Calculated properties

Crystal & Space group & System & Functional & Result & experiment \\
\hline
NbRh$_3$Ga$_2$(001) surface & P4/nmm, No. 129 & - & RPA, on RPBE's structures & adsorption energy ΔE$_{ads}$ of H at the random-phase approximation (RPA) level -0.28 eV & - \\
LuRhO3 & Pnma & - & r2SCAN & average volume per atom 11.1 A^3/atom & - \\
Y$_3$ThN$_4$ & Pm$\bar{3}$m, No. 221 & - & r2SCAN & volumetric mass density 7.47 g/cm3; formation energy ΔE$_{cp}$ relative to the most competing phases 13 meV/atom; cohesive energy (E$_{coh}$) 6.58 eV atom⁻¹; DOS at the Fermi level 0.17 per eV per atom & - \\
LiCa$_2$Mg$_2$AlN$_4$ & P2$_1$/c, No. 14 & - & r2SCAN & calculated bandgap 3.04 eV & - \\
KBeP & P63/mmc & - & HSE06 & calculated bandgap 1.84 eV & - \\
NaTa2In & P4/nmm & - & r²SCAN+rVV10 & average volume per atom 22.1 A^3/atom & - \\
yttrium(III) oxide & P4$_2$/nmc, No. 137 & - & r2SCAN & shear modulus G 53 GPa; Young's modulus 139 GPa & Y2O3 (Ia-3): shear modulus 65 GPa, Young's modulus 173 GPa (polycrystal, 293 K) \\
RaSn$_{12}$Te$_{13}$ & R$\bar{3}$, No. 148 & - & HSE06 & calculated bandgap 0.60 eV & - \\
MgZnO2 & Pmc21 & - & r2SCAN & electronic part of the relative permittivity at the r²SCAN level 3.38 & - \\
PaGa3 & P63/mmc & (10-10) surface & r2SCAN & work function φ 4.48 eV & - \\
Mn$_5$GeB$_2$ & I4/mcm, No. 140 & - & r2SCAN & formation enthalpy -0.26 eV atom⁻¹ & - \\
Bi$_2$Mg$_6$O$_9$ & P$\bar{3}$, No. 147 & - & r2SCAN & formation enthalpy -2.37 eV atom⁻¹ & - \\